Simulation summary

We ran HSE on tetragonal CoNaK₂Cl₆ in #87 and found that its calculated minimum direct band gap is 3.23 eV.
We ran GGA-PBE on monoclinic In₂BeCl₄ in #4 and found that its net spin moment is 0.00 Bohr magnetons per atom.